DFT results

| compound | case | method | remark | Arrhenius activation energy of desorption of the gaseous product (250 °C) [eV] | log10 of the prefactor of desorption of the gaseous product in s⁻¹ (250 °C) | log10 of the rate constant of desorption of the gaseous product in s⁻¹ (250 °C) |
|---|---|---|---|---|---|---|
| amorphous SiO2 with 4.1 OH per nm² | reaction [C2H3O2]* + Mo(cht)(CO)3 → [C2H3O2]Mo(cht)(CO)2* + CO (Mo(cht)(CO)3 = tricarbonyl(cycloheptatriene)molybdenum) at a full inhibitor layer of acetic acid (bound by AcOH + OH* → C2H3O2* + H2O; 3.4 per nm²), 1.45 nm² cell, gas at 10 Pa | transition-state theory on r²SCAN+rVV10 | not checked against measurements; one patch of a glass that a learned potential made; the slab has a lower form; with estimated vibrations | 0.15 | 13.6 | 12.1 |
| amorphous Si3N4 with 4.3×10¹⁴ cm⁻² NH2 and 4.3×10¹⁴ cm⁻² NH | reaction N-H* + SiMe3Cl → N-SiMe3* + HCl (SiMe3Cl = chlorotrimethylsilane), 1.16 nm² cell, gas at 10 Pa | transition-state theory on r²SCAN+rVV10 | not checked against measurements; its edge-sharing tetrahedra may be unusually reactive; one patch of a glass that a learned potential made; the adsorbed by-product has given its proton to another atom; the slab has a lower form | 0.63 | 16.0 | 10.0 |